Simulation summary

Formula  Case  Functional  Remark  Middle-anion height above the mean metal plane at s = 5.06 Å [Å]
1L AlInTe3 (α-In2Se3 prototype, bottom→top Te-Al-Te-In-Te)  the polar form is the one with its fourfold metal below, uniform polarization reversal at fixed lattice, starting with the fourfold metal below and sixfold above, s is the path length over all atoms  r2SCAN+rVV10  not checked against measurements  -0.55